DFT results

compound, case, theory, remark, "reaction energy E_rxn, non-interacting separate adsorbates [eV]"
reaction H2* → 2 H* on Al/Cu-terminated θ-CuAl2(101), -, rev-vdW-DF2, not checked against measurements, -0.45
NH3* dissociation to NH2* + H* on CH2CHCH2/Rh(211) with 2.8 CH2CHCH2 species/nm², cell cross-section 1.07 nm^2, optB88-vdW//rev-vdW-DF2, not checked against measurements, -0.02
elementary step CHOH* + * → CH* + OH* on Ir(100), -, r2SCAN+rVV10//rev-vdW-DF2, not checked against measurements, -1.03